Simulation summary

AlGaP2 (P-4m2) | r2SCAN+rVV10 | average volume per atom 20 Å³ per atom
MoNbS2Se2 (P3m1), +1.6% biaxial strain parallel to (0001) | PBE+D3(BJ) | average volume per atom 20 Å³ per atom
Ta2HfMgO8 (P2) | MACE-MPA-0 (machine-learned potential) | average volume per atom 12 Å³ per atom
Ni3CoGe2Si2 (Pm), +4.5% biaxial strain parallel to (001) | PET-MAD-S 1.6 (machine-learned potential) | average volume per atom 13 Å³ per atom
Ge3N4 (P31c) | DFT (PBEsol) | average volume per atom 12 Å³ per atom
Mo2SSe2Te (Cm) | PBE+D3(BJ) | average volume per atom 20 Å³ per atom
ZrSrO2S (P4/mmm) | r2SCAN+D3(BJ) | average volume per atom 18 Å³ per atom
Ir3LuB2 (P6/mmm) | DFT (PBE) | average volume per atom 13 Å³ per atom